Calculated properties

r2SCAN predicts that a (110) slab of NbCo₂Al (P4/mmm) (5.9 Å thick) has an average nearest-neighbor distance of 2.497 Å, a vertical distance between the film's topmost and bottommost nuclei of 4.460 Å and a shortest interatomic distance of 2.439 Å.
PBEsol predicts that the (100) surface of HfPtGe2 (Pmn21) (5.7 Å film) has an average nearest-neighbor distance of 2.591 Å, a vertical distance between the film's topmost and bottommost nuclei of 4.440 Å and a shortest interatomic distance of 2.403 Å.
PBEsol predicts that a (101) slab of CuO (P4₂/mmc) (10.1 Å thick) has an average nearest-neighbor distance of 1.873 Å, a vertical distance between the film's topmost and bottommost nuclei of 8.586 Å and a shortest interatomic distance of 1.822 Å.
PBEsol predicts that a (110) slab of TaTiRu₂ (P4/mmm) (4.3 Å thick) has an average nearest-neighbor distance of 2.542 Å, a vertical distance between the film's topmost and bottommost nuclei of 2.166 Å and a shortest interatomic distance of 2.538 Å.